Simulation summary

| compound | symmetry | method | orbital magnetic moment of zirconium with spins along c [μB] | orbital magnetic moment of iron with spins along c [μB] | orbital moment μ$_{L}$ of Hf with magnetisation parallel to [120] [μB] |
|---|---|---|---|---|---|
| Hf3Zr3FeAl2 | P-62m | r2SCAN + spin-orbit coupling | -0.004 | 0.032 | -0.009 |